When an O atom (bonded to 1 In, 2 Ga and 1 Zn; 3.75 Å from the defect) at interstitial H (charge -1; as a hydroxyl; nearest metals Ga at 2.5 Å, Ga at 2.7 Å, In at 2.8 Å, Ga at 3.2 Å and Zn at 3.2 Å) in non-crystalline InGaZnO<sub>4</sub> is calculated with r²SCAN (remark: not checked against measurements; a learned potential made the glass; it may ionize in a larger cell; metals trap two of the electrons, and in HSE06 such forms are almost never as stable as charge +1; includes a lasting rearrangement of the glass; without the cell's charged background, about 0.2 eV higher per unit of positive charge; with the core hole its sign may differ), the initial-state ΔBE(O 1s) vs. the O mean in the defect-free film is 0.55 eV and the initial-state contribution to the O 1s binding energy shift, referenced to the same atom with no defect present is 0.03 eV.